First-principles data

Within DFT-PBE, HfNb2VC4 [R3m] (+1% biaxial strain in the (0001) plane) is found to have an average DOS within approximately ±0.2 eV of the Fermi level of 0.432 states/eV per atom, an E_strained − E_unstrained of 3.788 meV per atom and a mean biaxial stress (tension positive) of 5.450 GPa.
Within DFT-PBEsol, W₂MoN₃ [R3] ((0001)-plane biaxial strain: -0.8%) is found to have an average DOS within approximately ±0.4 eV of the Fermi level of 0.650 states/eV per atom, an E_strained − E_unstrained of 2.249 meV per atom and a mean biaxial stress (tension positive) of -3.293 GPa.
Experiment gives Zn3P2 (P42/nmc) at ambient pressure a density of 4.55 g/cm³ (288 to 298 K). Zn₃P₂ [Ia3̄] (5 GPa) was studied in DFT (r2SCAN), where its lattice parameter a equals 11.13 Å, its D_calc equals 4.973 g/cc, its average distance from each atom to its closest neighbor equals 2.319 Å, its min. Zn–1NN distance equals 2.309 Å, its maximum distance from Zn to its first-shell neighbors equals 2.588 Å and its volumetric strain equals -5.448 %.
Ga₃Al₂Sb₅ [I4̄m2] was studied in WC (remark: doubtful: the gap is so narrow that the bands may be inverted), where its effective mass of electrons equals 0.02 m_0.
Pd₆Li₆Zn₂SnGe [Fmm2] was studied in DFT (LDA), where its D_calc equals 7.579 g/cc, its average distance from each atom to its closest neighbor equals 2.562 Å, its lattice parameter a equals 8.480 Å, its length of lattice vector b equals 11.07 Å, its lattice parameter c equals 9.359 Å and its average nearest-neighbor distance at the 12-coordinate Pd site equals 2.685 Å.
Sr₂ScNbO₆ [P4/mmm] was studied in PW91, where its average volume per atom equals 13.8 Å^3/atom.
HfZrN₂ [P4/mmm] (under uniaxial strain of -2% in the [100] direction) was studied in LAK, where its average DOS within approximately ±0.2 eV of the Fermi level equals 0.304 states/eV per atom, its mean Fermi velocity ⟨vF⟩ equals 10.21 10⁵ m/s, its E_strained − E_unstrained equals 5.513 meV per atom and its σ (uniaxial, tension positive) equals -7.209 GPa.
Within DFT-PBE, a sheet of SnZnS2 (remark: doubtful) is found to have an EA of 4.33 eV.